DFT results

At the r2SCAN+rVV10 level, demicheleite-(I) (BiSI) (Pnma) (at 300 K) shows a cubic force at classical thermal amplitudes (% of harmonic) of 18, a four-phonon share of heat-carrying phonon scattering in per cent of 16 and an off-diagonal contribution to lattice thermal conductivity in percent of 6.
According to r2SCAN+rVV10, SbBO3 (P21/c, no. 14) (T = 600 K) has a cubic force at classical thermal amplitudes (% of harmonic) of 19, a four-phonon share of heat-carrying phonon scattering in per cent of 30 and an off-diagonal contribution to lattice thermal conductivity in percent of 43.
At the r2SCAN+rVV10 level, CsEr6CI12 (R-3, no. 148) (T = 600 K) shows a cubic force at classical thermal amplitudes (% of harmonic) of 29, a four-phonon share of heat-carrying phonon scattering in per cent of 19 and an off-diagonal contribution to lattice thermal conductivity in percent of 33.
At the r2SCAN+U level, Mg2TaMoO6 (R3, no. 146) (T = 600 K) shows a cubic force at classical thermal amplitudes (% of harmonic) of 21, a four-phonon share of heat-carrying phonon scattering in per cent of 10 and an off-diagonal contribution to lattice thermal conductivity in percent of 14.
At the r2SCAN+rVV10 level, Ca3As2P (P-62m) (at 600 K) shows a cubic force at classical thermal amplitudes (% of harmonic) of 29, a four-phonon share of heat-carrying phonon scattering in per cent of 9 and an off-diagonal contribution to lattice thermal conductivity in percent of 10.
According to DFT-r2SCAN, CoCr2Se4 (C2/m) (at 300 K) has a cubic force at classical thermal amplitudes (% of harmonic) of 18, a four-phonon share of heat-carrying phonon scattering in per cent of 11 and an off-diagonal contribution to lattice thermal conductivity in percent of 5.
At the r2SCAN+rVV10 level, Ca2Ga2Se2S3 (P-3m1, no. 164) (T = 300 K) shows a cubic force at classical thermal amplitudes (% of harmonic) of 19, a four-phonon share of heat-carrying phonon scattering in per cent of 7 and an off-diagonal contribution to lattice thermal conductivity in percent of 2.
At the DFT-r2SCAN level, α-Zn2V2O7 (C2/c) (at 300 K) shows a cubic force at classical thermal amplitudes (% of harmonic) of 16, a four-phonon share of heat-carrying phonon scattering in per cent of 28 and an off-diagonal contribution to lattice thermal conductivity in percent of 24.
At the DFT-r2SCAN level, MnSc2Se4 (Fd-3m) (at 600 K) shows a cubic force at classical thermal amplitudes (% of harmonic) of 29, a four-phonon share of heat-carrying phonon scattering in per cent of 15 and an off-diagonal contribution to lattice thermal conductivity in percent of 9.
According to r2SCAN+rVV10, Ca4Se3S (P4/mmm, no. 123) (T = 600 K) has a cubic force at classical thermal amplitudes (% of harmonic) of 24, a four-phonon share of heat-carrying phonon scattering in per cent of 16 and an off-diagonal contribution to lattice thermal conductivity in percent of 4.
According to DFT-r2SCAN, Mg2PdF8 (C2/m, no. 12) (T = 600 K) has a cubic force at classical thermal amplitudes (% of harmonic) of 23, a four-phonon share of heat-carrying phonon scattering in per cent of 23 and an off-diagonal contribution to lattice thermal conductivity in percent of 20.
According to DFT-r2SCAN, NaNdO2 (I41/amd, no. 141) (T = 300 K) has a cubic force at classical thermal amplitudes (% of harmonic) of 17, a four-phonon share of heat-carrying phonon scattering in per cent of 21 and an off-diagonal contribution to lattice thermal conductivity in percent of 6.
At the DFT-r2SCAN level, Ca2PtO4 (Pbam) (at 600 K) shows a cubic force at classical thermal amplitudes (% of harmonic) of 22, a four-phonon share of heat-carrying phonon scattering in per cent of 13 and an off-diagonal contribution to lattice thermal conductivity in percent of 6.
At the DFT-r2SCAN level, BaSnTeO6 (P-31c, no. 163) (T = 600 K) shows a cubic force at classical thermal amplitudes (% of harmonic) of 18, a four-phonon share of heat-carrying phonon scattering in per cent of 11 and an off-diagonal contribution to lattice thermal conductivity in percent of 10.
At the DFT-r2SCAN level, BaSi6ON8 (Imm2) (at 600 K) shows a cubic force at classical thermal amplitudes (% of harmonic) of 16, a four-phonon share of heat-carrying phonon scattering in per cent of 15 and an off-diagonal contribution to lattice thermal conductivity in percent of 9.
According to DFT-r2SCAN, Ba4Ir3NbO12 (R-3m) (at 600 K) has a cubic force at classical thermal amplitudes (% of harmonic) of 21, a four-phonon share of heat-carrying phonon scattering in per cent of 14 and an off-diagonal contribution to lattice thermal conductivity in percent of 21.
At the DFT-r2SCAN level, Y6UO12 (R-3, no. 148) (T = 600 K) shows a cubic force at classical thermal amplitudes (% of harmonic) of 20, a four-phonon share of heat-carrying phonon scattering in per cent of 16 and an off-diagonal contribution to lattice thermal conductivity in percent of 26.
At the r2SCAN+U level, Cs2V4O9 (P42/m) (at 300 K) shows a cubic force at classical thermal amplitudes (% of harmonic) of 16, a four-phonon share of heat-carrying phonon scattering in per cent of 19 and an off-diagonal contribution to lattice thermal conductivity in percent of 18.
According to DFT-r2SCAN, Sr3CaPtO6 (R-3c, no. 167) (T = 600 K) has a cubic force at classical thermal amplitudes (% of harmonic) of 22, a four-phonon share of heat-carrying phonon scattering in per cent of 9 and an off-diagonal contribution to lattice thermal conductivity in percent of 17.
At the r2SCAN+rVV10 level, InS (R-3m, no. 166) (T = 300 K) shows a cubic force at classical thermal amplitudes (% of harmonic) of 19, a four-phonon share of heat-carrying phonon scattering in per cent of 14 and an off-diagonal contribution to lattice thermal conductivity in percent of 0.00.
At the DFT-r2SCAN level, Sr3Al2P4 (C2/c, no. 15) (T = 300 K) shows a cubic force at classical thermal amplitudes (% of harmonic) of 18, a four-phonon share of heat-carrying phonon scattering in per cent of 8 and an off-diagonal contribution to lattice thermal conductivity in percent of 7.
At the r2SCAN+U level, Ca2NiPtO6 (P21/c) (at 600 K) shows a cubic force at classical thermal amplitudes (% of harmonic) of 27, a four-phonon share of heat-carrying phonon scattering in per cent of 15 and an off-diagonal contribution to lattice thermal conductivity in percent of 27.
At the r2SCAN+rVV10 level, MgSnAsP (Cc, no. 9) (T = 300 K) shows a cubic force at classical thermal amplitudes (% of harmonic) of 18, a four-phonon share of heat-carrying phonon scattering in per cent of 9 and an off-diagonal contribution to lattice thermal conductivity in percent of 1.
According to DFT-r2SCAN, aluminium cyclohexaphosphate (AlP3O9) (T = 300 K) has a cubic force at classical thermal amplitudes (% of harmonic) of 12, a four-phonon share of heat-carrying phonon scattering in per cent of 22 and an off-diagonal contribution to lattice thermal conductivity in percent of 16.